Within PBEsol, Co2Cu (P-3m1) (+1% biaxial strain in the (0001) plane) is found to have an a of 2.490 angstrom, a c of 6.067 angstrom, a density of 9.247 g cm⁻³, a mean distance to the closest neighbouring atom of 2.419 angstrom, a shortest bond length from Cu to its first coordination sphere of 2.490 angstrom and a longest Cu–neighbour distance in the first coordination sphere of 2.531 angstrom.
Experimentally, unstrained BiFeO3 (rhombohedral, R3c) has a = 5.579, c = 13.872 Å (ceramic, traces of Bi2Fe4O9, XRD Rietveld refinement). Experimentally, unstrained BiFeO3 (perovskite, R3c) has a density of 8.331 g/cm³ (from unit-cell volume). rhombohedral BFO (R3c) (+1% uniaxial strain along [11-20]) was studied in PBE (remark: not the ground state), where its a equals 5.563 angstrom, its c equals 13.85 angstrom, its density equals 8.335 g cm⁻³, its mean distance to the closest neighbouring atom equals 2.057 angstrom, its shortest bond length from Bi to its first coordination sphere equals 2.348 angstrom and its longest Bi–neighbour distance in the first coordination sphere equals 2.495 angstrom.
Within PBE, a 2D sheet of WSe2 (tungsten diselenide) is found to have an a of 3.318 angstrom, a mean distance to the closest neighbouring atom of 2.548 angstrom, a distance between the outermost atomic planes of 3.361 angstrom, a shortest bond length from Se to its first coordination sphere of 2.548 angstrom and a longest Se–neighbour distance in the first coordination sphere of 2.548 angstrom.
Within PBEsol, WBiO4 (I41/a) is found to have an a of 5.331 angstrom, a c of 11.43 angstrom, a density of 9.337 g cm⁻³ and a mean distance to the closest neighbouring atom of 1.945 angstrom.
Within PBEsol, a 2D sheet of WS2 (tungsten disulphide) is found to have an a of 3.145 angstrom, a mean distance to the closest neighbouring atom of 2.399 angstrom and a distance between the outermost atomic planes of 3.137 angstrom.
Within r2SCAN, Ge2In2STe4 (Cm) (at 2 GPa) is found to have an a of 13.04 angstrom, a unit-cell edge length b of 5.873 angstrom, a c of 9.146 angstrom, a density of 6.140 g cm⁻³, a mean distance to the closest neighbouring atom of 2.710 angstrom and a shortest bond length from S to its first coordination sphere of 2.574 angstrom.
Within LDA, a 2D sheet of ZrNBr (zirconium nitride bromide) is found to have an a of 3.566 angstrom, a unit-cell edge length b of 4.069 angstrom, a mean distance to the closest neighbouring atom of 2.323 angstrom, a distance between the outermost atomic planes of 5.878 angstrom, a shortest bond length from Br to its first coordination sphere of 2.726 angstrom and a longest Br–neighbour distance in the first coordination sphere of 2.726 angstrom.
WMo2 (P-3m1) was studied in PBEsol, where its a equals 4.439 angstrom, its c equals 2.718 angstrom, its density equals 13.45 g cm⁻³, its mean distance to the closest neighbouring atom equals 2.716 angstrom, its shortest bond length from W to its first coordination sphere equals 2.718 angstrom and its longest W–neighbour distance in the first coordination sphere equals 2.720 angstrom.
Within PBEsol, Sn2GeSeTe2 (P-3m1) (-1.6% biaxial strain in the (0001) plane) is found to have an a of 4.186 angstrom, a c of 10.76 angstrom, a density of 6.553 g cm⁻³, a mean distance to the closest neighbouring atom of 2.959 angstrom, a shortest bond length from Ge to its first coordination sphere of 2.949 angstrom and a longest Ge–neighbour distance in the first coordination sphere of 2.949 angstrom.
Within PBE, ReMn2Cu3Al6 (C2/m) is found to have an a of 12.29 angstrom, a unit-cell edge length b of 4.112 angstrom, a c of 7.615 angstrom, a density of 6.634 g cm⁻³, a mean distance to the closest neighbouring atom of 2.576 angstrom and a conventional unit-cell parameter β of 122.4 degrees.
Within r2SCAN, MgMnSeTe (Pmm2) is found to have an a of 4.329 angstrom, a unit-cell edge length b of 4.359 angstrom, a c of 6.126 angstrom, a density of 4.107 g cm⁻³ and a mean distance to the closest neighbouring atom of 2.610 angstrom.
Within PBE+U, Pb5Ti3Mn2O15 (Pmm2) is found to have an a of 3.828 angstrom, a unit-cell edge length b of 19.20 angstrom and a c of 4.587 angstrom.